DFT results

compound	system	method	remark	result
elementary step MoOF4* → MoF4* + O* on CO-covered Mo(110) with 10.7 preadsorbed CO per nm²	1.12 nm² cell	rev-vdW-DF2	this method missed its lab check on clean surfaces' barriers; the barrier may be far too high, as the path may not begin at the reactant's lowest pose; the saddle has no imaginary mode on a rigid slab; any barrier to entering the layer is left out	energy of the transition state relative to the gas-phase reactant -0.28 eV
AlH(CH3)2* dissociation to Al(CH3)2* and H* on the Al/Rh-terminated RhAl(110) surface with 15.8 preadsorbed Rh atoms per nm²	1.01 nm² cell	rev-vdW-DF2	this method missed its lab check on clean surfaces' barriers; the top lies below the separated reactants or products	energy of the transition state relative to the gas-phase reactant -3.17 eV
the reaction Ir(MeCp)(cod)* → Ir(cyclo[C(CH2)CHCHCHCH])(cod)* + H* on Ir(111) precovered with 5.0 O per nm²	1.61 nm² cell, cod: 1,5-cyclooctadiene	RPBE//rev-vdW-DF2	any barrier to entering the layer is left out	energy of the transition state relative to the gas-phase reactant 1.16 eV
reaction Ru(cod)(CO)3* → Ru(cyclo[CCH2CH2CHCHCH2CH2CH])(CO)3* + H* on Ru(0001) precovered with 7.5 O per nm²	1.59 nm² cell, cod: 1,5-cyclooctadiene	r²SCAN+rVV10//rev-vdW-DF2	the same calculation in rev-vdW-DF2 missed its lab check on clean surfaces' barriers	energy of the transition state relative to the gas-phase reactant -2.91 eV; energy of the transition state less that on the clean surface, both relative to the gas 1.53 eV
reaction Ru(EtCp)2* → Ru(EtCp)* + (EtCp)* on Al/Ru-terminated RuAl(110)	-	RPBE//rev-vdW-DF2	the saddle is mainly another motion than the bond's breaking	energy of the transition state relative to the gas-phase reactant 2.70 eV
reaction Cu(P(CH3)3)(acac)* → Cu(acac)* + P(CH3)3* on Al-terminated θ-CuAl2(001) precovered with 16.4 H per nm²	1.83 nm² cell, acac: acetylacetonate	r²SCAN+rVV10//rev-vdW-DF2	the same calculation in rev-vdW-DF2 missed its lab check on clean surfaces' barriers; the saddle has no imaginary mode on a rigid slab; the surface itself rearranges; the layer rearranges into a higher form than its reference, and a lower one may exist; may include a further rebuilding of the surface	energy of the transition state relative to the gas-phase reactant -1.76 eV
reaction RhCp(CO)2* → RhCp(CO)* + CO* on Rh(211) precovered with 7.9 O per nm²	1.78 nm² cell	optB88-vdW//rev-vdW-DF2	the same calculation in rev-vdW-DF2 missed its lab check on clean surfaces' barriers; the barrier may be too high, as the path starts above the reactants' lowest state; the layer rearranges into a higher form than its reference, and a lower one may exist	energy of the transition state relative to the gas-phase reactant -1.43 eV; energy of the transition state less that on the clean surface, both relative to the gas 3.05 eV
the reaction Si2Cl6* → SiCl2SiCl3* + Cl* on Ni-terminated δ-Ni2Si(100) (axes b < a < c) precovered with 1.9 PF3 per nm²	1.05 nm² cell	r²SCAN+rVV10//rev-vdW-DF2	the same calculation in rev-vdW-DF2 missed its lab check on clean surfaces' barriers; any barrier to entering the layer is left out	energy of the transition state relative to the gas-phase reactant -1.08 eV